Computed values

Q: What does rSCAN give for Zr2C (P-3m1)?
A: The DOS within ~0.4 eV of E_F is 0.740 states/eV per atom.

Task: estimate the PBEsol result for ordered MnAl0.5Ga0.5 (P4/mmm).
Answer: DOS within ~0.4 eV of E_F 0.567 states/eV per atom, spin polarization near E_F -35.33 %, largest atomic spin magnetic moment 2.344 μ_B, E_MAE (easy axis > 0) 0.153 meV atom⁻¹, MAE per unit volume (positive for easy-axis anisotropy) 1.929 MJ/m³ and orbital magnetic moment of the most magnetic element 0.025 μ_B

Q: What does mBEEF give for Au4TiCu (Amm2) (1 + 1 superlattice)?
A: The magnetic moment per atom is 0.18 μ_B/atom.

Q: What does r²SCAN give for Mn4Al2InGa (P4/mmm) ((1,1) superlattice) (remark: doubtful)?
A: The compression modulus is 50 GPa.

Q: What does r²SCAN give for Mg4Ru2CuAg (P4/mmm) ((2,2) superlattice)?
A: The calculated E_g is 0.00 eV.

Q: What does PBEsol give for Ni3Cu (Imm2)?
A: The calculated E_g is 0.00 eV.

Task: estimate the PBEsol+DMFT result for TiCdMg2 (P4/mmm).
Answer: max. long-lived d moment (PM state) 1.194 μ_B, largest instantaneous d-shell magnetic moment 2.134 μ_B and quasiparticle mass renormalisation 2.062

Task: estimate the PET-OMat-S (machine-learned potential) result for Ta3Fe (Cmcm).
Answer: ΔH_f 0.00 eV/atom

Q: What does r²SCAN give for MgHf2 (R-3m)?
A: The mass per unit volume is 9.365 g/cc, the avg. NN distance r_NN is 3.072 Å, the lattice parameter along the a axis is 3.192 Å, the lattice constant c is 22.99 Å and the average distance from Hf to its 12 nearest neighbors is 3.154 Å.

Task: estimate the EAM (force field) result for Mo2Pd3Au3 (Pmmn) ((2,2) superlattice).
Answer: V/N 16.4 A^3/atom

Task: estimate the LDA result for In2H2SeS (P1) (1 + 1 superlattice).
Answer: calculated E_g 1.25 eV

Q: What does MACE-MPA-0 (machine-learned potential) give for Zr2Ti2IrCu (Pmm2) (2 + 2 superlattice)?
A: The V/N is 17.6 A^3/atom.